Simulation summary

PBE0-D3(BJ) on r2SCAN+rVV10 geometries run on TiSi2O6 with an amorphous structure, one HCl molecule, at one cell's bottleneck, in a ring of 1 Ti, 7 Si and 8 O atoms, centred 1.75 Å from the nearest atom of the undisturbed glass, closest contact H to O 1.73 Å (remark: not checked against measurements; a learned potential made the glass; for the intact gas, which may also react with the glass) finished: percolation barrier for permeation through the glass, measured from the free gas = 1.31 eV, diffusion energy barrier ΔE_diff (top of the easiest pathway through the glass, with the lowest-energy site as zero) = 1.84 eV
r2SCAN on r2SCAN+rVV10 geometries run on a-SiCN:H with 21 at.% H (modeled as Si46N32C26H28), one H2O molecule, at one cell's bottleneck, in a ring of 8 Si, 4 C and 4 N atoms, centred 1.68 Å from the nearest atom of the undisturbed glass, closest contact H to N 1.52 Å (remark: not checked against measurements; the glass is a bond-switching model; for the intact gas, which may also react with the glass) finished: percolation barrier for permeation through the glass, measured from the free gas = 0.83 eV, diffusion energy barrier ΔE_diff (top of the easiest pathway through the glass, with the lowest-energy site as zero) = 1.37 eV
r2SCAN+rVV10 run on borosilicate glass with four B to 15 Si (modelled as Si30B8O72), one N2 molecule, at one cell's bottleneck, in a ring of 7 Si, 3 B and 10 O atoms, centred 2.42 Å from the nearest atom of the undisturbed glass, closest contact N to B 2.66 Å (remark: not checked against measurements; the glass is a bond-switching model) finished: percolation barrier for permeation through the glass, measured from the free gas = 0.32 eV, diffusion energy barrier ΔE_diff (top of the easiest pathway through the glass, with the lowest-energy site as zero) = 0.64 eV, zero-point energy correction to the permeation barrier = 0.04 eV
r2SCAN on r2SCAN+rVV10 geometries run on WO3 with an amorphous structure, one He atom, diffusion bottleneck in a single cell, its center 3.44 Å from the closest atom of the guest-free glass, closest contact d(He–O) = 3.43 Å (remark: not checked against measurements; a learned potential made the glass; its cells are open ones, with large voids; the top is approximate, as no saddle converged) finished: percolation barrier for permeation through the glass, measured from the free gas = 0.00 eV, diffusion energy barrier ΔE_diff (top of the easiest pathway through the glass, with the lowest-energy site as zero) = 0.01 eV
PBE0-D3(BJ) on r2SCAN+rVV10 geometries run on Al3O3N with an amorphous structure, one N2 molecule, at one cell's bottleneck, in a ring of 5 Al, 1 N and 4 O atoms, centred 1.27 Å from the nearest atom of the undisturbed glass, closest contact N to Al 2.04 Å (remark: not checked against measurements; a learned potential made the glass; bonds of the glass change; for the intact gas, which may also react with the glass; the gas is partly an ion, which semilocal DFT favours; one of the path's saddles is unconfirmed, so the barrier may be too low; a lower path may be missing) finished: percolation barrier for permeation through the glass, measured from the free gas = 5.44 eV, diffusion energy barrier ΔE_diff (top of the easiest pathway through the glass, with the lowest-energy site as zero) = 3.11 eV
r2SCAN+rVV10 run on Sc2O3 with an amorphous structure, one N2 molecule, at one cell's bottleneck, in a ring of 4 Sc and 4 O atoms, centred 1.25 Å from the nearest atom of the undisturbed glass, closest contact N to O 2.25 Å (remark: not checked against measurements; a learned potential made the glass; bonds of the glass change; for the intact gas, which may also react with the glass; one of the path's saddles is unconfirmed, so the barrier may be too low; a lower path may be missing) finished: percolation barrier for permeation through the glass, measured from the free gas = 3.88 eV, diffusion energy barrier ΔE_diff (top of the easiest pathway through the glass, with the lowest-energy site as zero) = 2.89 eV, zero-point energy correction to the permeation barrier = 0.06 eV
r2SCAN+rVV10 run on amorphous SiOₓ with x = 1.5 (modelled as Si44O66), one HF molecule, at one cell's bottleneck, in a ring of 8 Si and 7 O atoms, centred 1.81 Å from the nearest atom of the undisturbed glass, closest contact H to O 1.68 Å (remark: not checked against measurements; the glass is a bond-switching model) finished: percolation barrier for permeation through the glass, measured from the free gas = 0.43 eV, diffusion energy barrier ΔE_diff (top of the easiest pathway through the glass, with the lowest-energy site as zero) = 1.04 eV, zero-point energy correction to the permeation barrier = 0.08 eV
r2SCAN+rVV10 run on HfAl2O5 with an amorphous structure, one N2 molecule (remark: not checked against measurements; a learned potential made the glass; for the intact gas, which may also react with the glass; in some cells the gas is partly an ion, which semilocal DFT favours, or one of the path's saddles is unconfirmed, so the barrier may be too low, or a lower path may be missing, or the gas reacts beyond the saddle) finished: gas permeation barrier, taken as the maximum insertion energy along the easiest path through the glass with respect to the free gas (median of 5 supercells) = 4.63 eV, permeation barrier including zero-point energy, from the gas phase to the top of the easiest path through the glass (median over 5 cells) = 4.71 eV
rev-vdW-DF2 on r2SCAN+rVV10 geometries run on GeS2 with an amorphous structure, one CO2 molecule, diffusion bottleneck in a single cell, its center 2.53 Å from the closest atom of the guest-free glass, closest contact d(O–S) = 2.82 Å (remark: not checked against measurements; a learned potential made the glass) finished: percolation barrier for permeation through the glass, measured from the free gas = 0.35 eV, diffusion energy barrier ΔE_diff (top of the easiest pathway through the glass, with the lowest-energy site as zero) = 0.74 eV
r2SCAN on r2SCAN+rVV10 geometries run on amorphous TiO2, one N2 molecule (remark: not checked against measurements; a learned potential made the glass; in some cells the gas only turns or shifts at the saddle, or the barrier is only a lower bound for its path, or a lower path may be missing, or one of the path's saddles is unconfirmed, so the barrier may be too low) finished: gas permeation barrier, taken as the maximum insertion energy along the easiest path through the glass with respect to the free gas (median of 5 supercells) = 4.34 eV, activation energy for diffusion, from the most stable site to the top of the easiest path through the glass (median of 5 cells) = 2.82 eV
PBE0-D3(BJ) on r2SCAN+rVV10 geometries run on Hf2Si2O5N2 with an amorphous structure, one N2 molecule, at one cell's bottleneck, in a ring of 4 Hf, 2 Si, 1 N and 5 O atoms, centred 1.08 Å from the nearest atom of the undisturbed glass, closest contact N to O 2.35 Å (remark: not checked against measurements; a learned potential made the glass; bonds of the glass change; for the intact gas, which may also react with the glass; the barrier is only a lower bound for its path) finished: percolation barrier for permeation through the glass, measured from the free gas = 4.01 eV, diffusion energy barrier ΔE_diff (top of the easiest pathway through the glass, with the lowest-energy site as zero) = 4.54 eV
r2SCAN+rVV10 run on amorphous Na2Si2O5, one N2 molecule (remark: not checked against measurements; a learned potential made the glass; in some cells a lower path may be missing, or what the saddle joins is unconfirmed, or the barrier is only a lower bound for its path, or one of the path's saddles is unconfirmed, so the barrier may be too low) finished: gas permeation barrier, taken as the maximum insertion energy along the easiest path through the glass with respect to the free gas (median of 5 supercells) = 1.39 eV, permeation barrier including zero-point energy, from the gas phase to the top of the easiest path through the glass (median over 5 cells) = 1.45 eV, activation energy for diffusion, from the most stable site to the top of the easiest path through the glass (median of 5 cells) = 1.46 eV, activation energy for diffusion with ZPE correction (peak of the most favourable route through the glass, measured from the lowest-energy site, median across 5 cells) = 1.47 eV